Compound; Space group; Case; Functional; Remark; Calculated band gap [eV]; expt.
ScB4; P4/mbm; (100) surface, 3.5 Å film; hybrid DFT (HSE06); doubtful; 0.2; -
Ti4Nb3; I4/mmm; (001) surface, 11.1 Å film; hybrid DFT (HSE06); -; 0.0; -
CrPdAs (chromium palladium arsenide); #62; (010) slab, t_film = 5.7 Å; hybrid DFT (HSE06); -; 0.0; -
YAuCuSi2 (yttrium gold copper silicide); #119; (100) slab, t_film = 8.1 Å; r2SCAN+SOC; -; 0.0; -
Ge4 S1 Se4 Te3; #1; -; rev-vdW-DF2; -; 0.7; -
intermetallic Zr5Ga3 (101) surface; #140; t_film = 7.2 Å; DFT (PBEsol); -; 0.0; bulk Zr5Ga3 (D8_8 (Mn5Si3 type), P63/mcm): band gap 0 eV (a metal, no gap)
ScInTe2 (scandium indium telluride); -; (10-10)-oriented film, thickness ≈ 11 Å, indices referred to the ordered cell, Au substituted for the outermost In; DFT (r2SCAN); -; 0.0; -
Cu2O3; Fdd2; (010) surface, 11.9 Å film; HISS; -; 2.0; -
intermetallic Rh2Pt (100) surface; #139; t_film = 9.5 Å; DFT (PBEsol); -; 0.0; -
intermetallic Mg4CuZn; #97; -; PBEsol+D3(BJ); -; 0.0; -
Lu2NbVO8; C2; -; r2SCANh; -; 3.9; -
ZnHfN2 (zinc hafnium nitride); #156; (11-20) slab, t_film = 6.5 Å; DFT (PBEsol); -; 2.2; -
Rb1 S2 Se1; #1; -; DD-PBE0; -; 2.2; -
intermetallic NbNi2; #139; -; hybrid DFT (HSE06); -; 0.0; -
intermetallic ZrNi2Ga; -; (110)-oriented film, ~8 Å thick, outermost Ga replaced by In; AM05; -; 0.0; -
Hf1 S1 Se1; #12; two-dimensional (2D) nanosheet, 2 ML; HSE06+D3(BJ); -; 1.4; -
intermetallic La3Rh2AgIn3; #189; -; DFT (PBEsol); -; 0.0; -
La2Cu6P3; P-62m; (10-10) surface, 18.5 Å film; r2SCAN+SOC; -; 0.0; -
Sc2Se (scandium selenide); #62; (100) slab, t_film = 3.6 Å; DFT (r2SCAN); -; 0.0; -
Ge1 Ni1 Pd5 Si2 (010) surface; #38; t_film = 16.9 Å; HSE03; -; 0.0; -
Rh1 S3 Sb1; #11; two-dimensional (2D) nanosheet, 2 ML; HISS; -; 1.2; -
Sr2MgV2O8 (strontium magnesium vanadium oxide); #166; -; DFT (r2SCAN); -; 3.9; -
Cu4MoW3O14 (copper molybdenum tungsten oxide); #1; -; hybrid DFT (HSE06); -; 1.3; -
intermetallic Au3Cu (100) surface; #139; t_film = 5.9 Å; HSE12s; -; 0.0; bulk Au3Cu (ordered L1_2, Pm-3m): band gap 0 eV (metallic, no gap)